DFT results

TbHS (space group P-6m2)
functional: r²SCAN
formation energy: -1.80 eV/atom

GaFe3Zr2 (space group P6_3/mmc)
functional: r²SCAN
formation energy: -0.33 eV/atom

Zn2Au3Mn (space group P4/mmm)
functional: r²SCAN
formation energy: -0.26 eV/atom

C16H10Br2O3 (space group P-1)
functional: r2SCAN+rVV10
formation energy: -0.11 eV/atom

SnPtNiO6 (space group P4_2nm)
functional: r2SCAN+U
formation energy: -1.09 eV/atom

CsAuI4 (space group C2/c)
functional: r2SCAN+rVV10
formation energy: -0.67 eV/atom

LaAtCl2 (space group P21/m)
functional: r2SCAN+rVV10
formation energy: -2.42 eV/atom

Cu2IrBa (space group R-3m)
functional: r²SCAN
formation energy: -0.09 eV/atom

VLaON (space group P4/nmm)
functional: r²SCAN
formation energy: -2.08 eV/atom

AgPtSb (space group F-43m)
functional: r²SCAN
formation energy: -0.20 eV/atom

Eu2CeB2N4 (space group Immm)
functional: r²SCAN
formation energy: -1.35 eV/atom

C18H17N3 (space group P-1)
functional: r2SCAN+rVV10
formation energy: 0.03 eV/atom

Fe6Ga2N (space group P4/mmm)
functional: r²SCAN
formation energy: -0.11 eV/atom

V2Mn4Ga3 (space group P-3m1)
functional: r²SCAN
formation energy: -0.26 eV/atom

K2BrCl (space group R-3m)
functional: r2SCAN+rVV10
formation energy: -2.13 eV/atom

InAu4CuMg2 (space group R-3m)
functional: r²SCAN
formation energy: -0.37 eV/atom

Co6Fe5Cr (space group Immm)
functional: r²SCAN
formation energy: -0.14 eV/atom

Cu3YPb2Ba2O8 (space group P222_1)
functional: r²SCAN
formation energy: -1.91 eV/atom

AgPt2Pd9 (space group P4/mmm)
functional: r²SCAN
formation energy: -0.02 eV/atom

Al2MgI8 (space group C2/m)
functional: r2SCAN+rVV10
formation energy: -0.87 eV/atom

SnPt4La2Ge3 (space group P-4m2)
functional: r²SCAN
formation energy: -1.00 eV/atom

PdRu5V4 (space group P4/mmm)
functional: r²SCAN
formation energy: -0.24 eV/atom

ScAgSbS4 (space group Imma)
functional: r²SCAN
formation energy: -0.91 eV/atom

Sr3Ag2Al4 (space group C2/m)
functional: r²SCAN
formation energy: -0.25 eV/atom